DFT results

ZrCoPt₂ [I4/mmm, No. 139] by SevenNet-l3i5 (machine-learned potential) → bulk modulus K 199 GPa
TiMo2W3PtAl [P1] by EAM (force field) → bulk modulus K 256 GPa
CoPd₈ [I4/mmm, No. 139] by EAM (force field) → bulk modulus K 201 GPa
Ag₂HgSnS₃Te [Cm, No. 8] by DFT (PBEsol) → bulk modulus K 51 GPa